When gaseous GaClBr (name: bromochlorogallium) is calculated with binary-encounter-Bethe (BEB) theory on G0W0 levels//ωB97X-D3(BJ) (remark: not checked against measurements), the total electron ionization cross section at 10 eV is 0.0824 Å², the total electron ionization cross section at 12 eV is 0.488 Å², the total electron ionization cross section at 15 eV is 2.27 Å², the total electron ionization cross section at 20 eV is 5.02 Å², the total electron ionization cross section at 30 eV is 8.21 Å² and the total electron ionization cross section at 50 eV is 10.4 Å².
When a C atom (bonded to H, 2 C and Ru; one of 4 alike) of intact adsorbed tricarbonyl(1,3-cyclohexadiene)ruthenium on bare TiN(100) (coverage 0.86 per nm²) is calculated with RPBE ΔSCF on r2SCAN+rVV10 geometries (remark: not checked against measurements; the hole is probably overscreened in this small cell; a charge-transfer final state, so the main line may lie higher), the core-level C 1s binding-energy shift (relative to C bonded to H, 2 C and Ru in gaseous Ru(chd)(CO)3, a mean over 4 such atoms, after adding the adsorbate-free surface's work function) is -3.10 eV.
We ran r2SCAN+rVV10 on rescaled rev-vdW-DF2 geometries on substitutional Rh at a top-layer Al site of the Al/Co-terminated CoAl(110) surface (remark: the same calculation in rev-vdW-DF2 missed its lab check on pure metals; the slab may have a lower magnetic state) and found that its ΔE_sub (Rh from Rh(s), Al to Al(s)) is 1.87 eV and its segregation energy E_seg with respect to the same type of site at a depth of 4.1 Å (negative if this site is favoured) is -0.70 eV.
When the etch step (*O)3Si(OCH3) + HCl(g) → (*O)2SiCl(OCH3) + *OH (HCl breaking the Si-O back bond) on α-cristobalite SiO2 (101) slab, OCH3 coverage 4.9 nm⁻² (periodic slab with a lateral area of 1.63 nm²) is calculated with HSE06-D3(BJ)//r2SCAN+rVV10 with a ωB97M-V cluster correction (remark: r2SCAN+rVV10 missed its lab check on barriers), the activation barrier relative to the adsorbed reactants is 1.58 eV, the TS energy relative to isolated reactants is 1.26 eV, the Ea,rev is 0.11 eV and the ΔE‡_overall (maximum of Ej − Ei with state j after state i) is 1.58 eV.
We ran LC-ωPBE-D3(BJ)/SMD//B3LYP-D4 on the H3PO4-assisted Ge-Si hydrolysis step in aqueous etching of SiGe (modeled by the GeH3-SiH3 cluster) (3 additional explicit water molecules, 1 M etchant, direct pathway without adduct formation) (remark: this method missed its lab check; ωB97M-V's barriers for Ge and SiGe are far above those from measured etch rates) and found that its ΔG‡(25 °C, largest rise from reactants or any earlier minimum) is 198.1 kJ mol⁻¹ and its log10 of the reaction rate per bond in 1/s from the Eyring equation at 25 °C with 1 M etchant is -21.9.
When intergranular diffusion of O along the Σ9 (221)[1-10] symmetric tilt boundary in fcc Ir is calculated with r2SCAN (remark: this method missed its lab check), the diffusion activation energy along [1-10], including any defect formation is 0.39 eV, the diffusion activation energy along [11-4], including any defect formation is 2.09 eV, the change in diffusion activation energy from bulk to boundary (direction of lowest activation energy) is -2.47 eV and the Qgb − Qv + E_seg (minimum over directions, E_seg < 0 for segregation) is -3.32 eV.
We ran PBE0-D3(BJ)//ωB97X-D3(BJ) on the gas-phase reaction RuF5 + HCOOH → Ru(HCOO)F4 + HF (remark: the same calculation in ωB97M-V missed its lab check on activation energies) and found that its quartet-path enthalpy barrier at 298 K measured from the separated reactants is -51.2 kJ mol⁻¹.
When an adatom of Ni on free-standing monolayer antimonene (buckled honeycomb) is calculated with HSE06 (remark: depends on the cell's size; such values missed their lab check), the trap level Et − Ev (0/1+) is -0.03 eV, the donor ionization energy (0/1+) is 1.84 eV and the ε(+1/0) vs. vacuum is -5.28 eV.
We ran DD-PBE0 on HSE06 geometries on a Sn_Hf center in zircon-type HfSiO4 (charge -1, spin 1/2, about D2d symmetry, nucleus: Hf with 8 O at 2.08 to 2.32 Å, 3.61 Å from the atom with the most spin, mean of 4 alike) (remark: this charge is never the stable one) and found that its Voronoi atomic spin population ρ is 0.002 electrons.
We ran r2SCAN with a full core hole on a hydroxyl's O at interstitial H (charge +1) in amorphous ternary oxide containing indium and gallium in a mole ratio of 1 to 1 (remark: such values missed their lab check; a learned potential made the glass; some sites include a lasting rearrangement of the glass) and found that its O K-edge XAS onset energy averaged over 32 sites (at a cross section of 0.25 Mb, broadened by 1 eV, aligned to the experimental ZnO peak) is 533.40 eV, its O K-edge XANES onset energy (minimum across 32 sites, 0.25 Mb cross-section criterion, 1 eV broadening, energy scale aligned with the measured ZnO peak) is 532.42 eV, its maximum O K-edge absorption onset over 32 sites (cross-section threshold 0.25 Mb, 1 eV broadening, calibrated to the measured ZnO peak) is 534.24 eV, its standard deviation (1σ) of the O K-edge absorption onset over 32 sites is 0.43 eV, its site-averaged O K-edge XANES onset energy (5 sites with 2 In nearest neighbors, 0.25 Mb cross-section criterion, 1 eV broadening, energy scale aligned with the measured ZnO peak) is 532.99 eV and its O K-edge XANES onset at 0.25 Mb (mean of the 9 sites with 2 In and 1 Ga nearest neighbours, broadened by 1 eV, energy scale aligned to the measured ZnO peak) is 533.65 eV.
We ran optB86b-vdW on a parallel bilayer of CdI2-type ZnBr2 sliding from AbC AbC to AbC BcA stacking (site letters run upward through the stack, cations lowercase and anions uppercase) (remark: not checked against measurements; sensitive to the choice of valence shells) and found that its interlayer binding energy in AbC AbC stacking is 16.93 meV/Å^2, its sliding barrier out of AbC AbC stacking is 12.65 meV per unit cell, its sliding barrier per unit area out of AbC AbC stacking is 1.047 meV/Å^2, its barrier for layer sliding away from the AbC BcA registry is 10.18 meV per unit cell and its maximum interlayer shear stress for sliding out of AbC AbC stacking is 231 MPa.
We ran r2SCAN+rVV10 on a 4-atom Pt cluster on θ-TaN(0001), with a full layer of NH in the places of the next N (lowest form found, unreacted with the surface) (remark: this method missed its lab check; a larger cell may hold a lower, longer shape; rests on an intact structure that is metastable against reacting with the surface; the program warned about an electronic state; the slab's magnetism may be an artefact; an idealized termination) and found that its Eb/n relative to isolated adatoms (positive = attractive) is 1.57 eV, its E_detach (one atom to an isolated adatom) is 2.08 eV, its formation energy per metal atom (reference: bulk metal) is 2.54 eV, its binding energy per atom relative to free atoms (positive = bound) is 3.57 eV and its ΔE of fission into supported clusters of size 2 and 2 is 2.65 eV.
We ran r2SCAN+rVV10 on the reaction N2H4 → NHNH2* + H* (dissociative adsorption) on clean anatase TiO2(101) (periodic cell with a 1.16 nm² cross section) and found that its Δμ (outward, per cell), adsorbed products minus pre-step surface is 0.69 e Å.
We ran HSE06 on Cl_O-Ca_Zr in m-ZrO2 (charge 0, spin 1/2, on the O site with 3 Zr at a mean 2.09 Å, about C1 symmetry, nucleus: O with 3 Zr at 2.06 to 2.18 Å, 2.44 Å from the atom with the most spin) (remark: this charge is never the stable one) and found that its Fermi contact hyperfine coupling a_iso of ¹⁷O is -23.2 MHz, its anisotropic part b of the ¹⁷O hyperfine interaction (A∥ = a_iso + 2b) is -15.2 MHz, its Voronoi atomic spin population ρ is 0.087 electrons, its s-projected spin magnetization within the atom's PAW sphere is 0.003 electrons and its integrated p spin density inside the atomic PAW sphere is 0.078 electrons.
When H_i-Al_Zn in sphalerite (ZnS) (lowest-energy configuration for each charge state) is calculated with HSE06 (remark: the pair may not be bound; it may have changed its form; not checked against measurements), the defect level (+2/0) above Ev with -2% biaxial strain in the (001) plane, in the energetically preferred orientation is 1.341 eV.
We ran rev-vdW-DF2 on the band of the antisymmetric C-H stretch of CH3 bonded to N (the higher in wavenumber of 2 such; 2 modes per cell) at the reacting site before the step N-Hf(NH2)(NMe2)2* + NH3 → N-Hf(NH2)2(NMe2)* + HNMe2 (earlier: Hf(NMe2)4 binds at N-H and loses NMe2 as HNMe2, then NH3 replaces the grafted group's NMe2 with NH2, releasing HNMe2) on β-Si3N4(0001) with 6.0 NH2/nm² and 6.0 NH/nm² (lateral cell size 1.5 nm²) (remark: such values missed their lab check in r2SCAN+rVV10) and found that its intensity-weighted centroid of the harmonic frequencies is 2987 cm⁻¹.